Simulation summary

[HSE06] HgZn3S3Se (space group R3m): calculated band-gap energy = 1.76 eV
[BEEF-vdW] BaZnGe (space group P63/mmc, No. 194): calculated band-gap energy = 0.00 eV
[r²SCAN] NaAgHgSiTe4 (space group I-4, No. 82): calculated band-gap energy = 1.01 eV
[vdW-DF2] ZrIrCoAl (space group F-43m): calculated band-gap energy = 0.00 eV
[HISS] HfIr3 (space group Pm-3m): calculated band-gap energy = 0.00 eV
[HSE06] SnZrCl6 (space group R-3): calculated band-gap energy = 3.24 eV
[HSE06] Mg4ZnCdS6 (space group C2/m, No. 12), at 5 GPa: calculated band-gap energy = 2.72 eV
[HSE06] Sr2ZnCd3Ga2Si2 (space group C2, No. 5): calculated band-gap energy = 0.00 eV